Simulation summary

Formula & Space group & Functional & Volumetric mass density [g cm⁻³] & Mean nearest-neighbour (NN) spacing [Å] & Lattice parameter a [Å] & Unit-cell parameter b [Å] & Length of lattice vector c [Å] & Mean bond length between the Ta site and its 16 nearest neighbours [Å] \\
\hline
Co4HfTaSi4 & Cmmm, No. 65 & r2SCAN & 9.219 & 2.329 & 5.154 & 9.595 & 5.154 & 2.916 \\